Calculated properties

At the r²SCAN on r²SCAN+rVV10 geometries level, reacted GaCl3 (split into ClGa (on Ru) and 2 × Cl (on Ru)) on clean Ru(0001) (coverage 0.99 per nm²) (remark: other products may be lower) shows a work function with the adsorbate of 5.39 eV.